Calculated properties

- a-La2Si2O7, reaction Si-O + HCl → Si-Cl + H-O of one molecule with one Si-O bond, before adsorption, representative 1.69 Å Si–O bond, attacked Si with 4 O neighbours, leaving O with 2 Si + 1 La neighbours at 90°, 135° to the bond: r2SCAN+rVV10 (remark: a learned potential made the glass) net Bader charge of the silicon atom under attack 3.20 e, Bader charge on the leaving O atom -1.65 e
- gaseous CoF2Cl, name: chlorodifluorocobalt: binary-encounter-Bethe (BEB) theory on G0W0 levels//ωB97X-D3(BJ) (remark: not checked against measurements) maximum of the total ionization cross section σ_ion(E) for electron collisions 8.38 Å², electron energy E_max at peak ionization cross section 104 eV
- amorphous oxide of Ga and Zn in the atomic ratio 1:5, O atom (bonded to 1 Ga and 2 Zn; 3.10 Å from the defect) at an O vacancy holding two H (charge 0; as two H on metals; the missing O was bonded to 1 Ga and 3 Zn; nearest metals Ga at 1.8 Å, Zn at 2.0 Å, Zn at 2.7 Å, Zn at 2.8 Å and Zn at 3.1 Å): r2SCAN (remark: such values missed their lab check; a learned potential made the glass) C_Q(¹⁷O) 3.57 MHz, asymmetry parameter of the nuclear quadrupole interaction 0.51
- amorphous oxide of In and Ga in the atomic ratio 1:5, Ga atom (neighbours O at 1.86, 1.92, 1.93 and 2.15 Å; H at 1.54 Å; nearest metal Ga at 3.04 Å; 1.54 Å from the defect) at interstitial H (charge -1; as H on metal; nearest metals Ga at 1.5 Å, Ga at 2.3 Å, Ga at 2.9 Å, Ga at 3.3 Å and In at 3.4 Å): HSE06 on r2SCAN geometries (remark: such values missed their lab check; a learned potential made the glass; usually not the lowest form at this charge) ⁷¹Ga quadrupole coupling constant (C_Q) -34.6 MHz, asymmetry parameter of the nuclear quadrupole interaction 0.36
- amorphous In2O3, O atom (bonded to 4 In; 3.32 Å from the defect) at an O vacancy holding one H (charge +1; as H on metal; the missing O was bonded to 4 In; nearest metals In at 2.2 Å, In at 2.3 Å, In at 2.3 Å, In at 2.6 Å and In at 3.9 Å): LAK on r2SCAN geometries (remark: such values missed their lab check; a learned potential made the glass) C_Q(¹⁷O) 2.03 MHz
- wurtzite AlN (P63mc), Li on Al's site, charge -1, spin 1/2, about C3v symmetry, nucleus: N with 3 Al at 1.82 to 1.85 Å and 1 Li at 1.95 Å, 3.34 Å from the atom with the most spin, mean of 3 alike: HSE06 ¹⁴N HFC principal value Aii (lowest in magnitude) 0.88 MHz, principal component of A(¹⁴N) with the second-largest magnitude 0.88 MHz, largest-magnitude principal component of the nitrogen-14 hyperfine interaction 6.36 MHz, part of the ¹⁴N hyperfine constant a_iso due to core-electron spin polarization -1.68 MHz
- amorphous multicomponent oxide with In, Ga and Zn cations in a mole ratio of 5:1:3, O atom (of a hydroxyl; neighbours In at 2.11 Å (which has 6 O), Zn at 2.13 Å (5 O); H at 1.008 Å; 1.01 Å from the defect) at interstitial H (charge +1; as a hydroxyl; nearest metals In at 2.5 Å, In at 2.6 Å, Zn at 2.6 Å, In at 2.7 Å and Zn at 2.7 Å), spectrum broadened by 1 eV, photon energies calibrated using the experimental ZnO peak: r2SCAN with half a core hole (remark: such values missed their lab check; a learned potential made the glass) oxygen K-edge XAS onset (0.25 Mb cross-section threshold) 532.86 eV, center of gravity of the O K-edge absorption from 528 to 548 eV 539.88 eV, 1st peak energy in O K-XANES (of 2 peaks) 536.0 eV, E_peak (O K-edge XAS, 2nd of 2 peaks) 540.7 eV
- wurtzite-type Al0.75Sc0.25N with magnesium substituted on 8.33% and hafnium on 8.33% of the cation sites, zero stress, single Al28Sc12Hf4Mg4N48 SQS, homogeneous polarization switching via the nonpolar h-BN-like phase: r2SCAN+rVV10 (remark: this method missed its lab check; real films switch at far lower fields) intrinsic coercive field from max. dE/dP along the path, forward switching 9.1 MV/cm, Ec,int from the path's maximum slope, backward direction 7.8 MV/cm
- a-LaAlO3, reaction Al-O + NH3 → Al-NH2 + H-O of one molecule with one Al-O bond, d(Al–O) = 1.79 Å, chosen as typical, attacked AlO_4 site, leaving O coordinated by 2 Al and 1 La (93°, 126° to the bond), molecule beside the bond, unreacted: r2SCAN+rVV10 (remark: a learned potential made the glass; other bonds change too) internuclear distance r between the attacked aluminum and the leaving oxygen 1.77 Å, Al(attacked)–N(molecule) distance 3.63 Å, distance between the attacking molecule's nitrogen and the transferring hydrogen 1.07 Å, d(O_leaving–H_transferred) 4.17 Å
- α-cristobalite SiO2(101) with a single-silanol density of 4.9 nm⁻², reaction O-Zr(C5H5)(NMe2)2* + NH3 → O-Zr(NH2)(NMe2)2* + CpH (co-reactant's ligand exchange; following O-H* + ZrCp(NMe2)3 → O-Zr(C5H5)(NMe2)2* + HNMe2; the grafted Zr is bonded to one O of the surface), lateral cell size 1.63 nm²: r2SCAN+rVV10 highest occupied level of the slab relative to the vacuum level before the reaction -5.35 eV, energy of the slab's lowest unoccupied state relative to the vacuum level before reaction -1.30 eV, μz(TS) − μz(initial surface) per cell with z pointing out of the surface -0.32 e Å, q_Hirshfeld(reacting Zr) at the TS 1.00 e
- amorphous In-Zn oxide (In:Zn = 2:1), In atom (neighbours O at 2.06, 2.12, 2.16, 2.29 and 2.38 Å; H at 1.87 Å; nearest metal In at 3.23 Å; 1.87 Å from the defect) at an O vacancy holding one H (charge +1; as H on metal; the missing O was bonded to 4 In; nearest metals In at 1.9 Å, In at 2.1 Å, In at 2.4 Å, In at 2.6 Å and In at 3.3 Å): LAK on r2SCAN geometries (remark: such values missed their lab check, which had only other elements; a learned potential made the glass) ¹¹⁵In quadrupolar coupling constant C_Q -217 MHz, asymmetry parameter of the nuclear quadrupole interaction 0.41
- diamond cubic Si (Fd-3m), Te on Si's site next to Zn on Si's site, charge 0, atom: Te with 3 Si at 2.59 Å and 1 Zn at 2.67 Å, part of the defect: HSE06 ΔSCF on r2SCAN geometries (remark: such values missed their lab check, which had only other elements; one k-point can split like atoms by about 0.3 eV) Te 3d binding energy minus that of tellurium substituting for silicon in charge state +2 -1.02 eV